{"compound": "La2Pd15Ag2", "space_group": "R-3m", "method": "phonons alone in PBEsol, at 300 K", "electron mean free path at 300 K [nm]": 3.3}
{"compound": "Cs3Cd7", "space_group": "Cmmm", "method": "phonons alone in PBEsol, at 300 K", "electron mean free path at 300 K [nm]": 2.0}
{"compound": "hexagonal CaCu₃Zn₂", "space_group": "P6/mmm, hexagonal", "method": "phonons alone in r2SCAN, at 300 K", "electron mean free path at 300 K [nm]": 14.4, "phonon-limited electrical resistivity at 300 K (r2SCAN, including any spin-orbit correction) [uOhm cm]": 7.09}
{"compound": "Zr2MoIn", "space_group": "P4/mmm", "method": "phonons alone in PBEsol, at 300 K", "electron mean free path at 300 K [nm]": 5.4}
{"compound": "TmPdGa", "space_group": "Pnma", "method": "phonons alone in r2SCAN, at 300 K", "electron mean free path at 300 K [nm]": 4.43, "phonon-limited electrical resistivity at 300 K (r2SCAN, including any spin-orbit correction) [uOhm cm]": 36.10}
{"compound": "V3PN", "space_group": "Cmcm", "method": "phonons alone in PBEsol, at 300 K", "electron mean free path at 300 K [nm]": 1.7}
{"compound": "orthorhombic Ti₃GeO", "space_group": "Cmcm, orthorhombic", "method": "phonons alone in PBEsol, at 300 K", "electron mean free path at 300 K [nm]": 3.8}
{"compound": "tetragonal Hf₂GaSb₃", "space_group": "P4̄m2, tetragonal", "method": "the Boltzmann equation for a metal (on r2SCAN's electron-phonon coupling, with PBEsol's spin-orbit correction)", "electron mean free path at 300 K [nm]": 6.9, "phonon contribution to the electrical resistivity at 300 K [uOhm cm]": 37.07, "ρ(300 K) for 8 nm × 8 nm wire (r2SCAN, SOC-corrected where applicable) [uOhm cm]": 49.5, "Drude momentum relaxation time of electrons at 300 K in r2SCAN, with any spin-orbit coupling correction included [fs]": 8.6, "resistivity along the most resistive direction divided by that along the least resistive (r²SCAN, any spin-orbit correction included)": 4.50, "phonon-limited resistivity at 300 K along the most conductive direction (r2SCAN, with any spin-orbit correction) [uOhm cm]": 27.46}
{"compound": "La3Pt4", "space_group": "R-3", "method": "phonons alone in PBEsol, at 300 K", "electron mean free path at 300 K [nm]": 4.5}
{"compound": "Hf5ZnSb3", "space_group": "P63/mcm", "method": "the Boltzmann equation for a metal (on r2SCAN's electron-phonon coupling, with PBEsol's spin-orbit correction)", "electron mean free path at 300 K [nm]": 5.5, "phonon contribution to the electrical resistivity at 300 K [uOhm cm]": 69.18, "ρ(300 K) for 8 nm × 8 nm wire (r2SCAN, SOC-corrected where applicable) [uOhm cm]": 70.8, "Drude momentum relaxation time of electrons at 300 K in r2SCAN, with any spin-orbit coupling correction included [fs]": 15.2, "resistivity along the most resistive direction divided by that along the least resistive (r²SCAN, any spin-orbit correction included)": 1.69, "phonon-limited resistivity at 300 K along the most conductive direction (r2SCAN, with any spin-orbit correction) [uOhm cm]": 50.30}
{"compound": "monoclinic Lu₆Te₂S", "space_group": "P2₁/c, monoclinic", "method": "phonons alone in PBEsol, at 300 K", "electron mean free path at 300 K [nm]": 2.1}
{"compound": "trigonal TiNb₃Al₂C₂", "space_group": "P3m1, trigonal", "method": "phonons alone in PBEsol, at 300 K", "electron mean free path at 300 K [nm]": 7.7}
{"compound": "Ti2Ge3Si", "space_group": "C2221", "method": "phonons alone in r2SCAN, at 300 K", "electron mean free path at 300 K [nm]": 11.1, "phonon contribution to the electrical resistivity at 300 K [uOhm cm]": 13.93}
{"compound": "hexagonal MoP", "method": "phonons alone in PBEsol, at 300 K", "electron mean free path at 300 K [nm]": 11.3}
{"compound": "cubic Zr₄BN₃", "space_group": "Pm3̄m, cubic", "method": "phonons alone in PBEsol, at 300 K", "electron mean free path at 300 K [nm]": 7.1}
{"compound": "hexagonal Ti₂PdC", "space_group": "P6₃/mmc, hexagonal", "method": "phonons alone in r2SCAN, at 300 K", "electron mean free path at 300 K [nm]": 3.1, "phonon contribution to the electrical resistivity at 300 K [uOhm cm]": 39.23}